Formula, Symmetry, System, Theory, Result
BiMn2O2(AsO4), "Pnma, No. 62", -, r2SCAN+U, E_hull 4 meV atom⁻¹; crystallographic density Dx 5.82 g/cc; E_form (SOC) -1.709 eV/atom
GeIrTe, P21/c, at 600 K, r²SCAN, a-axis lattice thermal conductivity 8.5 W m-1 K-1; lattice contribution to the b-axis thermal conductivity 9.8 W m-1 K-1; κL along c 9.4 W m-1 K-1